Simulation summary

We ran PET-OMat-S (machine-learned potential) on LaAuZn2Ge [I4mm] and found that its bulk modulus is 80 GPa. We ran DFT-PBEsol on Ba2GeTe4 [P2_1/m] and found that its bulk modulus is 26 GPa. When HfZrCu3 [Cmcm] is calculated with DFT-PBEsol, the bulk modulus is 133 GPa. We ran DFT (LDA) on tetragonal GeS2 [I-42d] (remark: doubtful: it relaxed to a cell whose proportions differ from the given one's by over 8%) and found that its bulk modulus is 30 GPa. In the lab, GeS2 (amorphous) shows a bulk modulus of 13.5 GPa. We ran MACE-MPA-0 (machine-learned potential) on MoGaO4 [I4_1/a] and found that its bulk modulus is 206 GPa. We ran SevenNet-0 (machine-learned potential) on Pb4SeTe2S [Cmmm] and found that its bulk modulus is 37 GPa. When YRhPdIn [F-43m] is calculated with DFT-PBEsol, the bulk modulus is 131 GPa. We ran DFT-PBEsol on InBiSe2 [Cm] and found that its bulk modulus is 35 GPa.